1. CuPdNiSn in F-43m, no. 216, lattice parameters set to CuPdNiGa values: PW91 net magnetization 0.00 μB/atom
2. Co₂PdPtCu₄ in P4mm, no. 99, +1.5% biaxial strain parallel to (001): r²SCAN net magnetization 0.51 μB/atom
3. FeNiO₂ in P4/mmm, no. 123: GGA-PBE net magnetization 1.50 μB/atom
4. CoAg in P-6m2, no. 187, uniaxially strained by -3% along [11-20]: GGA-PBE net magnetization 0.87 μB/atom
5. BaMn₂P₂ in I4/mmm, no. 139: GGA-PBEsol net magnetization 0.54 μB/atom
6. BaSrRu₂O₆ in Fm-3m, no. 225: GGA-PBE net magnetization 0.36 μB/atom
7. La₂NiS₄ in I4/mmm, no. 139: GGA-PBE net magnetization 0.14 μB/atom
8. chromium sesquisulfide in R-3, no. 148, lattice parameters set to Cr₂Se₃ values: r²SCAN net magnetization 0.00 μB/atom